formula & symmetry & system & functional & remark & Seebeck coefficient (1e+18 cm⁻³ doping, 600 K) [μV K⁻¹] & Seebeck coefficient (1e+19 cm⁻³ doping, 600 K) [μV K⁻¹] & Seebeck coefficient (1e+20 cm⁻³ doping, 600 K) [μV K⁻¹] \\
\hline
HgGa$_{4}$Sb$_{4}$Te & No. 160 & mobile electrons & r²SCAN+SOC & The undoped crystal's own electrons and holes change the coefficient by 10 μV/K or more up to 10¹⁸ per cm³ at 600 K and up to 10¹⁹ at 900 K, and the second set's often at heavier doping and lower temperature too. Those values hang on the gap, and on giving electrons and holes the same relaxation time. r2SCAN usually makes a gap too narrow. HSE06 gives these bands a gap of 0.34 eV & -135 & -182 & -128 \\